Computed values

crystal & space group & case & method & remark & quadrupole coupling constant C$_Q$(²⁷Al) [MHz] & ∫(ρ↑ − ρ↓) dV over the atom's Voronoi cell [electrons] \\
\hline
2H-aluminum nitride & - & magnesium-on-aluminum substitution next to a calcium-on-aluminum substitution ($\mathrm{Mg_{Al}}$–$\mathrm{Ca_{Al}}$), charge -1, spin 1/2, about Cs symmetry, nucleus: Al with 4 N at 1.88 to 1.90 Å, 3.22 Å from the atom with the most spin & DD-PBE0 on HSE06 geometries & - & 2.27 & -0.001 \\
α-alumina & #167 & magnesium-on-aluminum substitution next to a germanium-on-aluminum substitution ($\mathrm{Mg_{Al}}$–$\mathrm{Ge_{Al}}$), charge +1, spin 1/2, about C1 symmetry, nucleus: Al with 6 O at 1.83 to 2.01 Å, 1.85 Å from the atom with the most spin & r²SCAN on HSE06 geometries & HSE06, which gave the structure, may spread the hole too far & 2.89 & -0.006 \\